Calculated properties

Ge2STe (#166) was studied in PET-OMAD-S (machine-learned potential), where its volume equals 22.3 Å³ per atom.
Within DFT (PBE), MoFe (#67) (ε_[100] = -1%, uniaxial) is found to have a density of states within about 0.2 eV of the Fermi level of 0.755 states/eV per atom, a spin polarisation near the Fermi level of 5.47 % and a largest spin moment on one atom of 2.242 μB.
Within HSE06 hybrid DFT, PbHfO2S (#123) is found to have a calculated band gap of 2.17 eV.
FeMoSi2 (#4) (+1% (001) biaxial strain) was studied in DFT (PBEsol), where its lattice constant a equals 4.699 Å, its lattice constant b equals 4.669 Å, its lattice constant c equals 4.636 Å, its density equals 6.792 g/cm³, its mean distance to the nearest neighbour equals 2.334 Å and its shortest distance from Mo to its first shell of neighbours equals 2.440 Å.
NbCr2Si6 (C222) (+1% biaxial strain in the (001) plane) was studied in DFT (PBE), where its calculated band gap equals 0.00 eV.
Cd2TeSe (#99) was studied in rev-vdW-DF2, where its energy of formation equals -0.35 eV per atom.
Within PET-OMAD-S (machine-learned potential), TiPtS4 (#12) (remark: doubtful: it includes the strain energy of another functional's geometry) is found to have an energy of formation of -0.82 eV per atom.
Within PET-MAD-S 1.6 (machine-learned potential), In3Cu5O4 (#6) (pressure: 6 GPa) is found to have a volume of 13.7 Å³ per atom.